Computed values

Ag2In3 in P4/mbm, no. 127, (100) slab, 11.2 Å thick layer by mBEEF => mean density of states in a window of roughly ±0.2 eV centred on EF 0.361 states/eV per atom
Y6SbP2S3 in P-1, Se substituting for S (site 2 of 2), 1 in 9 by WC => mean density of states in a window of roughly ±0.4 eV centred on EF 0.327 states/eV per atom
BaCuGe3, (100) surface slab, thickness: approx. 9 Å, indexing: ordered cell, substitution: Au for outermost Cu by PBEsol => nearest-neighbor distance averaged over all atoms 2.669 Å, height difference Δz between the highest and lowest atoms 6.858 Å, distance from a substituted site to the nearest host atom in the film 2.551 Å
In2S3 in I41/amd, no. 141, substitutional Ge on the In site (site 1 of 3), on 1 of 16 sublattice sites by r²SCAN => substitutional energy 1.96 eV